Computed values

With r²SCAN, we obtain for Ni3Ir7 (space group C2/m) a K_0 of 312 GPa.

Calculations on MgHg2CdSe4 (space group I-42m) with r²SCAN+rVV10 yield a calculated density of 6.32 g/cm^3, an E_hull (compound itself excluded from the hull) of 27 meV per atom and a crystal binding energy relative to isolated atoms of 2.57 eV/atom.

Calculations on a dilute Cu solute in TiNb5C6 (space group C2/m) with r²SCAN yield an enthalpy of dissolution per Cu atom of 2.67 eV, a solution energy of Cu at the solubility limit of 2.67 eV, a Cu solute misfit volume ΔV of 8.6 Å3 and a ΔH_sol(saturation) − ΔH_sol(elemental reference) of 0.00 eV.

With r²SCAN, we obtain for the (10-12) surface of Ni2TiSi (space group P63/mmc) (no spin) a surface formation energy of 2.46 J/m^2.

With HSEsol, we obtain for KAg15Al16Te8Se24 (space group P1) a volume of 25.6 Å³/atom.

Calculations on a (10-10)-oriented Ba3N surface (space group P6_3/mcm) with r²SCAN+rVV10 yield a work function of 2.67 eV.

Calculations on the (310) surface of CaCu4Ga2 (space group P42/mnm) with r²SCAN yield a N2 adsorption energy ΔE_ads in the molecular state from r2SCAN of -0.37 eV.

With r²SCAN, we obtain for an interstitial O atom (O_{i}) in LaNi4Si (space group Cmmm) an O–host binding energy for a single guest atom of 2.39 eV, a lattice volume expansion due to a single oxygen interstitial of 6.7 Å3 and a change in total magnetization of the cell upon insertion of one O atom of 0.00 Bohr magnetons.